When an O atom (bonded to 1 In, 1 Ga and 2 Zn; to 1 In, 1 Ga and 1 Zn without the defect; 3.79 Å from the defect) at an O vacancy (charge +2; the missing O was bonded to 1 In, 1 Ga and 1 Zn; nearest metals In at 2.1 Å, Ga at 2.3 Å, Zn at 2.4 Å, In at 3.0 Å and In at 3.4 Å) in am-InGaZnO4 is calculated with HSE06 on r2SCAN geometries (remark: such values missed their lab check; a learned potential made the glass), the ¹⁷O NMR quadrupolar coupling parameter C_Q is 3.82 MHz.